{"formula": "UAuSn", "sg": "#194", "case": "(11-20)-oriented surface, film thickness 7.5 Å", "xc": "r2SCAN meta-GGA", "density of states within about 0.2 eV of the Fermi level [states/eV per atom]": 0.788, "spin polarisation near the Fermi level [%]": 42.89, "largest spin moment on one atom [μB]": 2.719}